Computed values

## Ge/Cl/Si(100)-(2×1) (single Ge adatom, one Cl per dimer atom)
r2SCAN+rVV10 results
remark: a lower site may have been missed; may depend on the cell and k-mesh
adatom–Cl bond length (shortest) at the lowest-barrier diffusion transition state: 2.48 angstrom
transition-state height above the clean surface's topmost atom, for the lowest-barrier hop: 1.30 angstrom
Bader charge in the transition state (TS) of the easiest hop: 0.63 e
abs(ms) of the adatom from Hirshfeld partitioning, saddle point of the lowest-barrier hop: 0.84 μB